Simulation summary

## hydrogenated amorphous silicon carbide (SiC:H) with 42% H (modelled as Si40C44H60), reaction Si-Si + H2O → Si-OH + H-Si of one molecule with one Si-Si bond, at one 2.4 Å bond picked for a low transition state, with the attacked Si bonded to 3 C and 1 Si, and the leaving Si to 3 C and 1 Si at angles of 96°, 101° and 118° to the bond, at the transition state
r2SCAN+rVV10 results
remark: the glass is a bond-switching model; other bonds change too
Bader charge on the attacked Si atom: 2.68 e
partial charge (Bader) on the leaving Si: 2.28 e
q<sub>Bader</sub>(O of the molecule): -1.26 e
atoms-in-molecules (AIM) net charge of the transferred hydrogen: -0.26 e

## amorphous porous organosilicate (SiCOH) with a 2:3 molar ratio of methyl groups to silicon (Si<sub>27</sub>C<sub>18</sub>O<sub>45</sub>H<sub>54</sub> structural model), reaction Si-O + H2 → Si-H + H-O of one molecule with one Si-O bond, at one 1.64 Å bond picked for a low transition state and for a low product, with the attacked Si bonded to 3 O and 1 C, and the leaving O to 2 Si at an angle of 128° to the bond, before the molecule comes
r2SCAN+rVV10 results
remark: the glass is a bond-switching model
Bader charge on the attacked Si atom: 3.14 e
partial charge (Bader) on the leaving O: -1.64 e

## amorphous Si<sub>36</sub>N<sub>22</sub>C<sub>28</sub>H<sub>54</sub> (SiCN:H, [H] = 39 at.%), reaction Si-CH3 + HF → Si-F + CH4 of one molecule with one Si-CH3 bond, at the transition state for a single 1.86 Å bond selected for its low TS energy, attacked Si coordinated by 2 N and 2 C, leaving C by 3 H and 1 Si at 110°, 111° and 112° to that bond
r2SCAN+rVV10 results
remark: the glass is a bond-switching model
Bader charge on the attacked Si atom: 2.98 e
partial charge (Bader) on the leaving C: -0.68 e
q<sub>Bader</sub>(F of the molecule): -0.80 e
atoms-in-molecules (AIM) net charge of the transferred hydrogen: 0.38 e